crystal, symmetry, method, enthalpy of formation [eV/atom]
Pt2FeAl, P4/mmm, DFT-r2SCAN, -0.70
tetragonal ThScAl, "P4mm, #99", DFT-r2SCAN, -0.28
monoclinic Bi2Mg14Th2O21, "C2/m, #12", r²SCAN+U, -2.97
orthorhombic Cu2SiSeS2, "Cmc2_1, #36", HSE06+D3, -0.51